Simulation summary

compound & case & method & remark & result \\
\hline
hydrolytic cleavage of the silicon–oxygen bond of the SiO2 model compound Si(OH)2F-OSiH3 facilitated by aqueous NH3 & 3 added explicit waters, c(etchant) = 1 mol/L, along the associative path & ωB97M-V/SMD//B3LYP-D4 & this method missed its lab check & Gibbs energy barrier at 25 °C (largest rise from the reactants or any minimum reached first) 45.1 kJ/mol; log10 of the Eyring rate per bond in s⁻¹ (25 °C, 1 mol/L of etchant) 4.9; log10 of the second-order Eyring rate constant per bond in L mol⁻¹ s⁻¹ (25 °C, dilute limit) 4.9 \\
gas-phase reaction ZnCl(NEtMe) → ZnCl(NHMe) + C2H4 & - & r2SCAN-D4//PBE0-D3(BJ) & not checked against measurements & reaction enthalpy at 298 K 90.6 kJ/mol \\
asymmetric 51.7° grain boundary (6 -8 5)/(2 0 -1) (Σ25) in fcc Ir & - & LAK + Landauer transport & the same calculation in r2SCAN missed its lab check & specific resistance 0.637 fΩ m²; mean electron reflection probability (incident from the (6 -8 5) grain) 54.1 %; mean electron reflection probability (incident from the (2 0 -1) grain) 56.8 %; Landauer conductance per area 0.8711 ×10¹⁵ S/m² \\
free-standing ZrO2 slab (parent phase: polar orthorhombic Pca21, orientation: (001), cation layers: 6) & [001] polar axis, chlorine replacing oxygen 2 for 1, 1 O replaced per 27 Å² on each face, face polarity from the unrelaxed cut & LDA on r2SCAN+rVV10 geometries & not checked against measurements; the film left that phase as it relaxed, and what it became depends on the search; rough, as the bare film leaves this phase & energy change from the bare film (per O replaced by 2 Cl, taking up HCl and giving off H2O, negative if favorable) -1.762 eV \\
gaseous AlMe2Ph & name: dimethyl(phenyl)aluminium & CCSD(T)//ωB97X-D3(BJ) & not checked against measurements & vertical ionization energy 9.17 eV; adiabatic ionization energy 8.71 eV; adiabatic electron affinity 0.20 eV; anion vertical detachment energy 0.89 eV \\
gaseous MoCp & name: (cyclopentadienyl)molybdenum & PBE0-D3(BJ)//ωB97X-D3(BJ) & not checked against measurements & vertical electron affinity 0.83 eV; adiabatic electron affinity 0.97 eV; anion vertical detachment energy 1.05 eV \\
splitting of surface-bound Ru(CH3C(CH)C(CH2)CH3)(CO)3 into surface-bound Ru(CO)3 and CH3C(CH)C(CH2)CH3 on ruthenium(0001) & - & optB88-vdW//rev-vdW-DF2 & the same calculation in rev-vdW-DF2 missed its lab check; the top lies below the separated reactants or products & activation barrier from the adsorbed reactant -0.02 eV \\
gas-phase reaction GaBr3(OMe2) → GaBr3 + Me2O & - & CCSD(T)//PBE0-D3(BJ) & - & bond dissociation enthalpy at 298 K 99.2 kJ/mol \\